Calculated properties

a-InGaZnO₄, In atom (bonded to 5 O; 3.44 Å from the defect) at an O vacancy holding one H (charge +1; as H on metal; the missing O was bonded to 1 In, 1 Ga and 1 Zn; nearest metals Ga at 2.0 Å, Zn at 2.0 Å, In at 2.5 Å, Zn at 3.2 Å and In at 3.4 Å)
functional: r²SCAN
remark: such values missed their lab check, which had only other elements; a learned potential made the glass
quadrupole coupling C_Q of ¹¹⁵In: 220 MHz
field-gradient asymmetry η: 0.45